Simulation summary

r2SCAN+rVV10 gives an unsupported (110) nanosheet comprising 6 cationic layers of orthorhombic Pca21-ZrO$_{2}$ (polar axis along c, clean surfaces) (remark: not checked against measurements; the k-mesh can miss a band edge) a mean electron affinity χ of the two faces, referenced to the bulk conduction band minimum of 1.73 eV.
r2SCAN+rVV10 predicts that a free-standing (010) film of 6 cation layers cut from polar orthorhombic (Pca21) Hf0.5Zr0.5O2 (polar axis c, Hf and Zr in alternate planes, with 1 HF taken up on each face per 27 Å² cell) (remark: not checked against measurements; sensitive to the arrangement of H; the k-mesh can miss a band edge) has a mean electron affinity χ of the two faces, referenced to the bulk conduction band minimum of 3.73 eV.
r2SCAN+rVV10 predicts that an unsupported (011) nanosheet comprising 6 cationic layers of orthorhombic Pca21-HfO$_{2}$ (P ∥ c, 1×2 cell, 1 O²⁻ moved (P− face → P+ face) per 74 Å²) (remark: not checked against measurements; the k-mesh can miss a band edge) has an E$_{vac}$ − E$_{CBM}$(bulk) at the positive polar face of 1.29 eV and an electron affinity from the bulk CBM at the negative polar surface of 1.95 eV.